First-principles data

H in-diffusion at Sc-terminated ScSi(010), axes c < a < b, the most weakly bound atom of an adsorbed layer of 10.3 H atoms/nm² (6 per cell), with the others left on the surface, from its most stable site on the surface to that up to 2.15 Å deep, no tunneling / BEEF-vdW + harmonic transition-state theory on rescaled rev-vdW-DF2 geometries and vibrations (remark: not checked against measurements) / log₁₀[k(200 °C)/s⁻¹]: 2.0 / log₁₀[k(300 °C)/s⁻¹]: 4.0 / log₁₀[k(400 °C)/s⁻¹]: 5.4
interstitial nitrogen near the interface of SiO₂ on Si₃N₄, distance to interface 1 = 1.2 Å, in a-SiO₂, CN(N) = 1 at q = +3, CN(Si) = 3 at q = -3 / HSE (remark: one site in one model; includes a wider rearrangement of the stack; the defect moves or rebonds away from this site; its depth differs with its charge; this method missed its lab check) / U_eff (q = -1): 2.19 eV
cubic cobalt (space group Fm3̄m), one phosphorus atom captured by a single vacancy, ferromagnetic state, vacancies in thermodynamic equilibrium, P2 pressure of 1 bar, provided no compound precipitates / r²SCAN on rescaled RPBE geometries (remark: not checked against measurements; this functional tends to overestimate metals' moments; beyond the dilute limit, so only a formal value) / log10 of the equilibrium concentration of dissolved P in atoms per host atom at 100 °C: 10.4 / log10 of the equilibrium concentration of dissolved P in atoms per host atom at 400 °C: 4.1 / log10 of the equilibrium concentration of dissolved P in atoms per host atom at 800 °C: 1.2
gallium zinc oxide (amorphous, 2 Ga per 1 Zn), Ga atom (neighbours O at 1.84, 1.86 and 1.86 Å; H at 1.66 Å; nearest metal Zn at 2.73 Å; 1.66 Å from the defect) at an O vacancy holding one H (charge +1; as H on metal; the missing O was bonded to 3 Ga; nearest metals Ga at 1.8 Å, Ga at 1.9 Å, Ga at 2.9 Å, Ga at 3.5 Å and Zn at 3.5 Å) / r²SCAN ΔSCF (remark: not checked against measurements; a learned potential made the glass; without the cell's charged background, about 0.2 eV higher per unit of positive charge) / gallium 2p core-level binding energy minus its mean value in the film without defects: 0.25 eV
AlH(CH₃)Cl surface species on a Ni₂Al₃(101̄1) slab with aluminum termination / rev-vdW-DF2 / r(Al–H) within the adsorbate: 1.81 Å
TiN(001)/m-ZrO₂(010)/TiN(001) (+5.5 O/nm²), N atom (bonded to 4 Ti at 1.91 to 2.35 Å and 1 La at 2.35 Å; bonded to the added La; 0.3 Å into the electrode from the electrode's outer plane) at La on Ti's site (0.6 Å outside the electrode's outer plane) in a stack / r²SCAN (remark: one small model of the interface) / N Bader charge (ground state): -1.58 e
bare Rh(111), reaction MoCl4* → MoCl3* + Cl* (further dissociation; following MoCl5 → MoCl4* + Cl*; the grafted Mo is bonded to three Rh of the surface), 0.99 nm² cell / transition-state theory on RPBE//r²SCAN+rVV10 (remark: not checked against measurements; its electronic state is in doubt; r2SCAN+rVV10's magnetism here may be an artefact) / log k (base 10, s⁻¹), 100 °C: 9.5 / log k (base 10, s⁻¹), 200 °C: 10.2 / log k (base 10, s⁻¹), 300 °C: 10.7 / log k (base 10, s⁻¹), 400 °C: 11.0
tetragonal SrTiO₃(001) (TiO₂ termination), clean at the outset, carrying 0.8 adsorbed HF per nm², A = 1.21 nm² per surface cell / r²SCAN+rVV10 (remark: from a provisional projection) / mean ICOHP of the intact back bonds to Sr, Ti before the modification (surface O bonded to 1 H of the added atoms): -2.64 eV / mean ICOHP of the intact back bonds to Sr, Ti after the modification (surface O bonded to 1 H of the added atoms): -1.52 eV
N replacing O near the interface of SiO₂ on the polar Al₀.₂₅Ga₀.₇₅N surfaces, 1.2 Å deep in a-SiO₂ on N-face Al₀.₂₅Ga₀.₇₅N (0001̄), interface 2, 2 Si neighbours / HSE (remark: one site in one model) / net spin polarization N↑ − N↓ in charge state +3: 0.00 μ_B / nearest-neighbour distance of the N atom (N–N), q = +3: 1.249 Å / partial charge of the nitrogen atom from intrinsic atomic orbitals, charge state +3: -0.27 e
substitutional zirconium on an molybdenum site in a-MoN, mean of the per-site values / r²SCAN (remark: not checked against measurements; a learned potential made the glass; the glass settled further at some sites) / substitutional energy with respect to bulk zirconium and bulk molybdenum: -1.98 eV
silicon (100) (clean p(2×2) asymmetric-dimer starting surface, HBr uptake 6.8 nm⁻²), recoil ejection of H from the surface, single trajectory, H bonded to 1 surface Si atom and 1.61 Å lower than the highest atom, given 4.032 eV of kinetic energy along the outward normal, 1.18 nm² supercell, T = 0 K / r²SCAN molecular dynamics / pull-back force on H at 1.96 fs: 0.98 eV/Å / pull-back force on H at 4.07 fs: 2.34 eV/Å / pull-back force on H at 6.18 fs: 2.96 eV/Å / pull-back force on H at 9.93 fs: 1.19 eV/Å / pull-back force on H at 16.17 fs: 0.20 eV/Å / pull-back force on H at 24.35 fs: -0.01 eV/Å
the aqueous cleavage of the Si-Si bond of Si(SiH3)F2-SiH3 (a cluster model of silicon) by HF2⁻, 2 further explicit waters, etchant at 1 mol/L, associative path / LC-ωPBE-D3(BJ)/SMD//B3LYP-D4 (remark: this method missed its lab check; the change with temperature is unreliable) / log10 k (Eyring, per bond, k in s⁻¹, 80 °C, 1 M etchant): 0.0
gallium zinc oxide (amorphous, 1 Ga per 5 Zn), O atom (bonded to 1 Ga and 2 Zn; 3.78 Å from the defect) at an O vacancy with one H 2.5 Å away (charge -1; as H on metal; the missing O was bonded to 1 Ga and 3 Zn; the metals nearest to the vacant site are Ga at 1.6 Å, Zn at 1.6 Å, Zn at 1.7 Å, Zn at 2.5 Å and Ga at 3.2 Å) / HSE06 on r²SCAN geometries (remark: such values missed their lab check; a learned potential made the glass; metals trap two of the electrons, and in HSE06 such forms are almost never as stable as charge +1) / ¹⁷O C_Q: 5.51 MHz
adsorbate-free Ir(111), band of the antisymmetric Co-C stretch of CH bonded to two C and Co (2 modes per cell) at the reacting site after the step CoCp(CO)2 → Co(C5H5)(CO)* + CO*, A_cell = 1.0 nm² / rev-vdW-DF2 (remark: not checked against measurements; the product may have lower forms) / infrared band strength per cell for out-of-plane polarisation: 1.0 km/mol
α-alumina, carbon-on-aluminum substitution, M_tot = 1 μ_B at q = +2, M_tot = 0 μ_B at q = +1 / HSE / charge-state transition level (+/2+) referenced to the VBM: 0.62 eV / charge-state transition level (+/2+) under the CBM: 7.49 eV
OH-terminated α-cristobalite SiO₂(101) with 4.9 single Si-OH groups per nm², band of the torsion of OH bonded to Si (one mode per cell) at the reacting site before the step Si-O-H* + HfCl4 → Si-O-HfCl3* + HCl (earlier: SiCl4 binds at O-H and loses Cl as HCl, then H2O replaces the grafted group's Cl with OH, releasing HCl (three times)), A_cell = 1.6 nm² / GGA-PBEsol (remark: not checked against measurements; less sure, as it couples to atoms that were held; rough, from few k-points) / IIR per cell (in-plane, x + y): 71 km/mol
gas-phase protolysis RuCp2 + PH3 → Ru(PH2)Cp + CpH / ωB97M-V//ωB97X-D3(BJ) (remark: this method missed its lab check on activation energies; the saddle lies below the separated products) / ΔH‡(298 K) relative to separated reactants on the singlet surface: 206.8 kJ mol⁻¹
AlCl3 adsorbed on Al-terminated Al3Ti(110) precovered with 17.1 Al per nm², 1.4 nm² cell / r²SCAN+rVV10//rev-vdW-DF2 (remark: the same calculation in rev-vdW-DF2 missed its lab check on clean surfaces; the surface itself rearranges) / adsorption energy, with more negative values meaning stronger binding: -1.17 eV / change in adsorption energy relative to the clean surface (positive = weaker binding): 0.97 eV
trigonal diniobium nitride (space group P3̄1m), manganese diffusing by the vacancy mechanism, substitutional on the Nb site, paired with V_Nb / RPBE on r²SCAN geometries (remark: not checked against measurements; activation energies built on it missed their lab check) / barrier to migration parallel to the (001) plane: 2.67 eV / upper bound on the barrier to 3D long-range migration, Em: 3.19 eV / maximum saddle-point energy of the dopant-moving jumps, with the lowest dopant–vacancy pair as zero: 1.90 eV
tetragonal Al₂SbAs (space group P4̄m2), interstitial boron atom, ordered alloy / HSE (remark: a lower state may be missing; spin-orbit coupling matters here, and is left out; this method missed its lab check) / charge-state transition level (0/+) referenced to the VBM: 0.59 eV / charge-state transition level (0/+) under the CBM: 0.76 eV / charge-state transition level (−/0) referenced to the VBM: 1.09 eV / charge-state transition level (−/0) under the CBM: 0.25 eV
HfO₂ (polar orthorhombic Pca2₁) doped with Sc on 6.25% of the cation sublattice and charge-balanced by vacancies on 1.56% of O sites, +2% biaxially strained (111) film, disorder represented by a single Hf₃₀Sc₂O₆₃ SQS, concerted polarization flip, polar and spacer layers exchanging roles / r²SCAN+rVV10 (remark: not checked against measurements) / energy of the switched state referenced to the as-built state, dopants staying on the same sites: 4.6 meV per formula unit / half of the polarisation reversal 2P_s along the c-axis: 44.3 μC/cm2 / out-of-plane spontaneous polarisation: 25.2 μC/cm2
gallium zinc oxide (amorphous, 5 Ga per 1 Zn), O atom (neighbours Ga at 1.86 Å (which has 4 O), Ga at 1.89 Å (4 O), Zn at 1.99 Å (4 O); 2.47 Å from the defect) at an O vacancy (charge +2; the missing O was bonded to 2 Ga and 1 Zn; nearest metals Zn at 2.1 Å, Ga at 2.4 Å, Ga at 2.6 Å, Ga at 2.9 Å and Ga at 3.2 Å), convolved with a 1 eV broadening function, energies calibrated on the observed peak of ZnO / r²SCAN with a full core hole (remark: such values missed their lab check; a learned potential made the glass) / O K-edge XANES onset energy at σ = 0.25 Mb: 532.79 eV / O K-edge absorption centroid position in the 528–548 eV window: 538.46 eV / position of the 1st of 3 absorption peaks at the O K edge: 535.2 eV / absorption peak position E_peak at the O K edge (peak 2 of 3): 539.7 eV / O K-edge absorption peak energy (3rd of 3 peaks): 542.4 eV
monoclinic gallium oxide, zinc–iron defect pair (Zn_{Ga}–Fe_{Ga}), charge +1, spin 3/2, on the Ga site with 4 O at a mean 1.84 Å and the Ga site with 6 O at a mean 2.00 Å, about C1 symmetry, nucleus: Zn with 4 O at 1.88 to 2.07 Å, part of the defect, 3.43 Å from the atom with the most spin / r²SCAN on HSE06 geometries (remark: the ground state is unsure; the isotropic part lacks core polarization) / ⁶⁷Zn isotropic hyperfine interaction A_iso: -1.72 MHz / ⁶⁷Zn anisotropic hyperfine constant b (A∥ = a + 2b): 0.77 MHz
HfC (space group Fm-3m), dissolved Nb, rich limits set by the pure elements or spontaneous vacancies, ignoring other compounds / RPBE on r²SCAN geometries (remark: not checked against measurements) / Hf-rich equilibrium activation enthalpy of interstitial diffusion, with its most stable site as the zero of energy: 11.03 eV / C-rich equilibrium activation enthalpy of interstitial diffusion, with its most stable site as the zero of energy: 12.15 eV